Calculated properties

PbSe0.756S0.244 (space group Fm-3m), random alloy; r²SCAN+rVV10; atomic volume: 28 A^3/atom
C16H12NiO12 (space group P-1), (011) surface, terminated by O over H and CH, from the bulk band edges; r²SCAN+rVV10; electron affinity χ: 4.8 eV
Ga2SiSe (space group I-42d), point defect Se_{Ga}; r²SCAN with HSE06 band edges; trap level Et − Ev (0/-): 0.52 eV; trap depth Ec − Et (0/-): 1.24 eV
pyrochlore Ru2Lu2O7, (110) surface, terminated by half a plane of O over half a plane of LuRu, half a plane of O and LuRuO3; r²SCAN; change in distance of the outermost O atoms from the slab midplane on relaxation: -0.14 Å